Calculated properties

We ran r²SCAN on Ca4SbAsO [I4mm] and found that its volume is 24.3 Å³/atom.
When TiRuIrIn [P42/mmc] is calculated with isotropic Eliashberg theory in r²SCAN, the superconducting temperature by isotropic Eliashberg theory in r2SCAN is 0.0 K.
When Cs2PdS2 [Immm] is calculated with r²SCAN+rVV10, the density is 5.08 g/cm³, the energy above competing phases is -42 meV/atom and the cohesive energy is 3.52 eV/atom.
We ran r²SCAN+rVV10 on BaAgSF [P4/nmm] and found that its formation energy is -2.30 eV/atom.
When La3H8 [Immm] is calculated with r²SCAN+rVV10, from the Fermi surface, the mean plasma frequency is 2.31 eV.
When NaN3 [I4/mcm] (element: Na) is calculated with PBEsol, harmonic, the lowest optical phonon at Γ (negative if imaginary) by PBEsol is 75 cm⁻¹, the highest phonon at Γ without the LO shift by PBEsol is 2135 cm⁻¹, the lowest phonon among the waves that double the cell (negative if imaginary) by PBEsol is 9 cm⁻¹, the most imaginary phonon (negative, or 0 if there is none) by PBEsol is 0 cm⁻¹, the top of the phonon spectrum by PBEsol is 2188 cm⁻¹ and the mean phonon frequency by PBEsol is 497 cm⁻¹.
We ran HSE on HfZrSeS5 [Pm] and found that its theoretical least direct gap is 1.37 eV.
When MgPt3 [Pm-3m] is calculated with r²SCAN, the phonon-limited resistivity at 300 K is 13.0 μΩ cm.